DFT results

SrMg2Bi2 (P-3m1)
functional: r2SCAN+D3(BJ)
E_form: -0.74 eV atom⁻¹

Co1 Ge1 Pt3 Si3 (No. 6)
functional: optB88-vdW
remark: doubtful: it includes the strain energy of another functional's geometry
E_form: -0.52 eV atom⁻¹

ordered MoSe₀.₅Te₁.₅ (No. 11)
functional: rev-vdW-DF2
E_form: -0.34 eV atom⁻¹

Na2Hf2O5 (P4/mmm)
functional: PBE
E_form: -2.76 eV atom⁻¹

palladium diantimonide (No. 205)
functional: PBE
E_form: -0.34 eV atom⁻¹

ordered BiSbS₁.₅Te₁.₅ (No. 8)
functional: LDA
remark: doubtful: it includes the strain energy of another functional's geometry
E_form: -0.19 eV atom⁻¹

Ta3NbO10 (Pm)
functional: PBEsol
remark: doubtful: it includes the strain energy of another functional's geometry
E_form: -2.90 eV atom⁻¹

Ge2 Ni3 Pd1 Si2 (No. 6)
functional: PBEsol
E_form: -0.48 eV atom⁻¹

Ti3Co3GeSi2 (P-6)
functional: rVV10
E_form: -0.66 eV atom⁻¹

Zn4SeTe3 (P4mm)
functional: MS2
remark: doubtful: it includes the strain energy of another functional's geometry
E_form: -0.33 eV atom⁻¹

Sr₄AuInN₂ (strontium gold indium nitride) (No. 38)
functional: SevenNet-l3i5 (machine-learned potential)
E_form: -0.58 eV atom⁻¹

CsKMgSe₂ (cesium potassium magnesium selenide) (No. 115)
functional: LDA
E_form: -0.89 eV atom⁻¹